Computed values

r2SCAN+rVV10 run on a single H adatom on monolayer h-BN finished: distance to the nearest N atom (at the easiest hop's saddle) = 2.93 Å, height above the clean surface's outermost atom (at the easiest hop's saddle) = 2.62 Å, Bader charge (at the easiest hop's saddle) = 0.00 e, magnitude of its Hirshfeld spin moment (at the easiest hop's saddle) = 0.90 μB
r2SCAN+rVV10 run on one Ge atom adsorbed on the (111) face of TiN terminated by NH in place of every atom of the next N plane (remark: an idealized termination) finished: distance to the nearest N atom (at the easiest hop's saddle) = 1.90 Å, height above the clean surface's outermost atom (at the easiest hop's saddle) = 0.46 Å, Bader charge (at the easiest hop's saddle) = 1.00 e, magnitude of its Hirshfeld spin moment (at the easiest hop's saddle) = 0.00 μB
r2SCAN+rVV10 run on isolated N adatom on clean β-Si3N4(0001) (remark: a lower site may have been missed; the surface is metastable, as it has a lower form) finished: distance to the nearest N atom (at its lowest site) = 1.27 Å, height above the clean surface's outermost atom (at its lowest site) = 0.55 Å, Bader charge (at its lowest site) = -0.59 e, magnitude of its Hirshfeld spin moment (at its lowest site) = 0.01 μB